Computed values

## Sn₉Si (R3m, No. 160)
PET-OMAD-S (machine-learned potential) results
remark: without LO-TO splitting
top zone-centre optical mode: 308 1/cm

## cubic AlV₂O₄, Imma input geometry
HSE06 results
remark: not the ground state
magnetization M: 0.71 μB/atom